Simulation summary

compound	space group	case	method	mean outward shift of the defect site's first shell of neighbours [Å]	largest shift of a host atom [Å]
LaLuSc2Se6	#156	neutral scandium vacancy (site 2 of 2), 30-atom cell	PBEsol	0.021	0.208
Mo3VSe8	#187	neutral selenium vacancy (site 4 of 4), 36-atom cell	r²SCAN+rVV10	-0.001	0.071
RbAlS2	#40	neutral aluminum vacancy, 48-atom cell	r²SCAN	-0.072	0.868
Hf2ZrS2Se4	#156	neutral selenium vacancy (site 4 of 4), 36-atom cell	r²SCAN+rVV10	0.057	0.057
Pt2CuZn	I4/mmm	neutral Pt vacancy, 32-atom cell	r²SCAN	-0.053	0.070
Mo2SSe2Te	Pmn21	neutral Te vacancy, 24-atom cell	r²SCAN+rVV10	-0.077	0.104
Y4P3Se	#139	neutral phosphorus vacancy (site 1 of 2), 32-atom cell	r²SCAN	0.060	0.079
GaSeS	#1	neutral sulfur vacancy (3-fold site), 36-atom cell	r²SCAN	-0.017	0.726